Calculated properties

r²SCAN+rVV10 gives AlCr3VTe8 (R3m) an average Bader volume of Al of 8.9 Å³, an average Bader volume of Cr of 12.2 Å³, an average Bader volume of V of 12.0 Å³ and an average Bader volume of Te of 36.5 Å³.
r2SCAN meta-GGA predicts that Rh2AuGa2 (P4/mbm) has an average Bader volume of Rh of 16.4 Å³, an average Bader volume of Au of 18.9 Å³ and an average Bader volume of Ga of 11.1 Å³.
r²SCAN+rVV10 predicts that Na3La2ScSe6 (C2/m) has an average Bader volume of Na of 9.7 Å³, an average Bader volume of La of 21.7 Å³, an average Bader volume of Sc of 11.2 Å³ and an average Bader volume of Se of 38.6 Å³.
r2SCAN meta-GGA predicts that La2GaAl7 (P4mm) has an average Bader volume of La of 23.8 Å³, an average Bader volume of Ga of 28.5 Å³ and an average Bader volume of Al of 19.1 Å³.
r2SCAN meta-GGA gives PtAgAu2 (Cm) an average Bader volume of Pt of 17.6 Å³, an average Bader volume of Ag of 14.8 Å³ and an average Bader volume of Au of 17.4 Å³.
r2SCAN meta-GGA gives Y3AgGa2 (P-3m1) an average Bader volume of Y of 17.2 Å³, an average Bader volume of Ag of 28.4 Å³ and an average Bader volume of Ga of 29.7 Å³.
r²SCAN+rVV10 predicts that CsYGeCl6 (P312) has an average Bader volume of Cs of 39.4 Å³, an average Bader volume of Y of 14.0 Å³, an average Bader volume of Ge of 16.3 Å³ and an average Bader volume of Cl of 34.7 Å³.
r²SCAN+rVV10 predicts that CdMoTeO6 (P-421m) has an average Bader volume of Cd of 14.0 Å³, an average Bader volume of Mo of 10.2 Å³, an average Bader volume of Te of 15.5 Å³ and an average Bader volume of O of 14.1 Å³.
r2SCAN meta-GGA gives In3Sn (P4/mmm) an average Bader volume of In of 25.8 Å³ and an average Bader volume of Sn of 28.7 Å³.
r²SCAN+rVV10 predicts that ordered La3SiTe1.5Se0.5 (C2/m) has an average Bader volume of La of 24.2 Å³, an average Bader volume of Si of 37.0 Å³, an average Bader volume of Te of 42.7 Å³ and an average Bader volume of Se of 34.6 Å³.
r2SCAN meta-GGA predicts that Ti3CoZn (P21/m) has an average Bader volume of Ti of 12.7 Å³, an average Bader volume of Co of 18.5 Å³ and an average Bader volume of Zn of 19.9 Å³.
r2SCAN meta-GGA gives HfNi2Cu (Pmmn) an average Bader volume of Hf of 12.5 Å³, an average Bader volume of Ni of 13.4 Å³ and an average Bader volume of Cu of 12.8 Å³.